Calculated properties

Compound; Space group; Case; Method; Remark; Substitutional energy [eV]
zinc-blende SiGe; F-43m; Nb substituting for Si, 1 in 27; vdW-DF-cx; doubtful: it includes the strain energy of another functional's geometry; 2.96
Ca2Ge2NiRu; P-4m2, #115; Fe-for-Ru substitution (FeRu), 1 in every 4 substituted; r2SCAN+rVV10; doubtful: it includes the strain energy of another functional's geometry; 0.63
Al3GaN3P; Cm, #8; Sn-for-Ga substitution (SnGa), 1 in every 4 substituted; mBEEF; doubtful: it includes the strain energy of another functional's geometry; 1.36
Ga4IrRh2Sr; R-3m, #166; Ba-for-Sr substitution (BaSr), 1 in every 4 substituted; DFT (PBEsol); -; 0.19
IrSn; P-3m1; V substituting for Sn, 1 in 18; PET-OMAD-S (machine-learned potential); -; 0.78
CdIn2O4; I4_1/amd, #141; Ta-for-In substitution (TaIn), 1 in every 8 substituted; r2SCAN+D3(BJ); doubtful; -1.56
MoTa7; P2/m, #10; Ti-for-Ta substitution (TiTa) (site 2 of 4), 1 in every 28 substituted; r2SCAN meta-GGA; -; 0.12
NiAs-type ScTe; P63/mmc; Hf substituting for Sc, 1 in 24; DFT (PBEsol); -; 1.44
Au14ZnIn; P4/mmm; Ag substituting for Au (site 2 of 5), 1 in 28; DFT (PBEsol); -; -0.18
ζ-Nb2O5; -; Y-for-Nb substitution (YNb), 1 in every 8 substituted; vdW-DF; doubtful: it includes the strain energy of another functional's geometry; 2.30
Hf2Se4Te2Ti; C2/m, #12; Sb-for-Hf substitution (SbHf), 1 in every 6 substituted; rVV10; -; 3.08
cubic perovskite Cl3MgRb; -; Sb-for-Mg substitution (SbMg), 1 in every 7 substituted; DFT (PBEsol); -; 5.56
Si3Ta5; Fmmm, #69; Al-for-Si substitution (AlSi) (10-fold site), 1 in every 12 substituted; HSE06 hybrid DFT; -; 0.60
F5OSn2; C2/m, #12; Br-for-O substitution (BrO), 1 in every 4 substituted; optB86b-vdW; doubtful: it includes the strain energy of another functional's geometry; 4.01
Ag4RhSc5; P4/mmm, #123; Ta-for-Sc substitution (TaSc) (next to 8 Ag), 1 in every 20 substituted; DFT (PBEsol); -; 2.06
wurtzite CdSe; P63mc; Ca substituting for Cd, 1 in 18; r2SCAN meta-GGA; -; -2.40
Al2C4W3Zr3; P3m1, #156; Ti-for-Zr substitution (TiZr) (site 2 of 3), 1 in every 12 substituted; r2SCAN meta-GGA; -; -0.06
AsCaClZn; -; S-for-Cl substitution (SCl) in a sheet, 1 in every 8 substituted; HSE06 hybrid DFT; doubtful: it includes the strain energy of another functional's geometry; 2.37
AlB6N7; C2, #5; In-for-B substitution (InB) (site 3 of 3), 1 in every 24 substituted; optB88-vdW; doubtful: it includes the strain energy of another functional's geometry; 7.36
B11 TiAu; P4/nmm; As substituting for Au, 1 in 16; r2SCAN+SOC; doubtful: it includes the strain energy of another functional's geometry; 0.07
AuCu4La2Si3; C222, #21; Ge-for-Si substitution (GeSi) (5-fold site), 1 in every 9 substituted; r2SCAN meta-GGA; -; -0.05
MgCd2S3; Immm; P substituting for S (site 2 of 2), 1 in 15; PET-OMat-S (machine-learned potential); -; 2.22
Al8Ga2V; P-1, #2; Zn-for-Ga substitution (Zn_Ga), 1 in every 6 substituted; HSE06 hybrid DFT; -; 0.05
Cd3Se2Te; P31m, #157; Al-for-Cd substitution (AlCd) (next to 4 Se), 1 in every 18 substituted; r2SCAN meta-GGA; doubtful; 0.61
SrCo2Al9; P6/mmm; Au substituting for Co, 1 in 4; PET-OMat-S (machine-learned potential); -; 1.30
InLa4Rh; C2/c, #15; Al-for-In substitution (AlIn), 1 in every 4 substituted; mBEEF; doubtful: it includes the strain energy of another functional's geometry; 0.59
Ta; Im-3m, #229; substitutional Re (ReTa), 1 in every 32 substituted; PET-OMat-S (machine-learned potential); -; -0.93
AgCd2GaS2Se2; Pm, #6; Zn-for-Ga substitution (ZnGa), 1 in every 4 substituted; DFT-LDA; doubtful: it includes the strain energy of another functional's geometry; -0.19
Ga2LaPd5Y; P4/mmm, #123; Pb-for-Ga substitution (PbGa), 1 in every 8 substituted; SG4; doubtful: it includes the strain energy of another functional's geometry; 1.39
NTi6; C2/m, #12; W-for-Ti substitution (WTi), 1 in every 24 substituted; DFT (PBEsol); -; 0.64
A15 GeNb3; -; Ta-for-Ge substitution (TaGe), 1 in every 8 substituted; optB88-vdW; doubtful: it includes the strain energy of another functional's geometry; 0.07
PuRu2Si2; I4/mmm, #139; In-for-Si substitution (InSi), 1 in every 10 substituted; DFT (PBEsol); -; 2.62